First-principles data

HSE06+D3 gives Br1 Cl4 P1 in P1, No. 1 a cell volume per atom of 31.8 Å3/atom.

r2SCAN predicts that As4 Cs1 Nd1 Ru4 in P4/mmm, No. 123 has a theoretical density of 7.56 g/cc, an energy relative to the most stable decomposition products of 7 meV/atom and a total density of states (TDOS) at EF of 0.38 per eV per atom.

r2SCAN with spin-orbit coupling predicts that LuAgSe2 in P-3m1 has a spin splitting at the top of the valence band with the r2SCAN meta-GGA of 0.000 meV, a Rashba spin-orbit coupling strength at the top of the valence band in r2SCAN of 0.00 eV Å, a r²SCAN spin-splitting energy ΔE at the CBM of 0.000 meV, a Rashba parameter at the conduction band minimum (r2SCAN) of 0.00 eV Å and a valley splitting energy at the top of the valence band with the r2SCAN meta-GGA of 0.000 meV.

r2SCAN+rVV10 predicts that Ag1 Hg1 I4 K1 in I-4, No. 82 has a magnetic moment per atom of 0.00 μ_B/atom.

r2SCAN gives Cs2TcBr6 in Fm-3m a formation energy from the elements of -1.37 eV per atom.

r2SCANh predicts that B1 Cu1 S2 in P-4m2, No. 115 has a cell volume per atom of 14.1 Å3/atom.

r2SCANh predicts that Fe1 O1 in R-3m, No. 166 has a calculated min. direct gap of 1.81 eV and a theoretical density of 6.03 g/cc. Experimentally, Fe1 O1 (wüstite, rock-salt, Fm-3m) has a density of 5.5 g/cm³.

r2SCAN gives Fe8 Mo2 Nb2 Y1 in P6/mmm, No. 191 a formation energy from the elements of 0.02 eV per atom.

r2SCAN predicts that La1 Ni1 Sb1 in P6_3/mmc, No. 194 (without spin polarization) has a bulk modulus of 87 GPa.

r2SCAN+U predicts that Al1 Mo1 O4 in C2/m, No. 12 has a theoretical density of 5.26 g/cc.

r2SCAN predicts that Fe4 Hf1 N5 in R3m, No. 160 has a calculated bandgap energy of 0.00 eV.

r2SCAN+rVV10 predicts that chalcopyrite ZnGeAs2 has a magnetic moment per atom of 0.00 μ_B/atom.